crystal  space group  theory  net magnetic moment [μB/atom]
FeSe  P63/mmc  AM05+SOC  0.85